DFT results

Formula & Space group & Case & Functional & Result \\
\hline
Zr4CdAlC2 (zirconium cadmium aluminum carbide) & P-6m2, hexagonal & - & MS2 & density of states within about 0.2 eV of the Fermi energy 0.552 states/eV per atom \\
TaSF2 & P4/mmm, tetragonal & (001) in-plane biaxial strain of -1% & DFT-LDA & density of states within about 0.2 eV of the Fermi energy 0.403 states/eV per atom; mean Fermi velocity ⟨vF⟩ 5.599 10⁵ m/s; strain energy 3.786 meV/atom; average in-plane stress (σxx + σyy)/2 (tensile > 0) -3.455 GPa \\
Hf2S2SeTe & P3m1, trigonal & with the lattice vectors of Mo2S2SeTe & PBE+D3(BJ) & density of states within about 0.2 eV of the Fermi energy 0.716 states/eV per atom \\
NbSSe & - & sheet & GFN1-xTB (tight binding) & density of states within about 0.2 eV of the Fermi energy 1.533 states/eV per atom \\
W2NbC2N & P3m1, trigonal & (0001) in-plane biaxial strain of +3% & GGA-PBE & density of states within about 0.2 eV of the Fermi energy 0.248 states/eV per atom \\
Ta2Nb3N5 (tantalum niobium nitride) & P-6m2, hexagonal & (0001) in-plane biaxial strain of -2.4% & GGA-PBE & density of states within about 0.2 eV of the Fermi energy 0.071 states/eV per atom \\
IrPdSi2 (iridium palladium silicide) & P2_1/m, monoclinic & - & GGA-PBEsol & density of states within about 0.2 eV of the Fermi energy 0.236 states/eV per atom \\
C15 V2Zr & - & - & GGA-PBE & density of states within about 0.2 eV of the Fermi energy 1.876 states/eV per atom \\
intermetallic CoNiRhAl & I-4m2, tetragonal & - & LAK & density of states within about 0.2 eV of the Fermi energy 0.636 states/eV per atom; mean Fermi velocity ⟨vF⟩ 3.577 10⁵ m/s; spin polarisation of the electronic states near the Fermi level -59.63 %; maximum local spin moment 1.937 μ_B \\
In2GaFeTe6 (indium gallium iron telluride) & P-6m2, hexagonal & - & GGA-PBE & density of states within about 0.2 eV of the Fermi energy 0.598 states/eV per atom; spin polarisation of the electronic states near the Fermi level -25.55 %; maximum local spin moment 2.108 μ_B \\
CrFeNi2 & P4mm & - & r2SCAN meta-GGA & density of states within about 0.2 eV of the Fermi energy 0.790 states/eV per atom; mean Fermi velocity ⟨vF⟩ 3.191 10⁵ m/s; spin polarisation of the electronic states near the Fermi level -9.07 %; maximum local spin moment 2.751 μ_B \\
Ta3GeSi5 & Cm, monoclinic & with the lattice vectors of W3GeSi5 & TPSS & density of states within about 0.2 eV of the Fermi energy 0.269 states/eV per atom \\
Cu2HN & R3m, rhombohedral & - & GGA-PBE & density of states within about 0.2 eV of the Fermi energy 0.175 states/eV per atom; mean Fermi velocity ⟨vF⟩ 2.009 10⁵ m/s \\
intermetallic AgCuAl2 & P-6m2, hexagonal & - & AM05 & density of states within about 0.2 eV of the Fermi energy 0.237 states/eV per atom; mean Fermi velocity ⟨vF⟩ 8.834 10⁵ m/s \\
PtIrGeSi & Pm & on the lattice of PtNiGeSi & GGA-PBEsol & density of states within about 0.2 eV of the Fermi energy 0.165 states/eV per atom \\
V4SSeTe6 & - & sheet & PBE+D3(BJ) & density of states within about 0.2 eV of the Fermi energy 0.635 states/eV per atom; spin polarisation of the electronic states near the Fermi level -19.25 %; maximum local spin moment 0.936 μ_B \\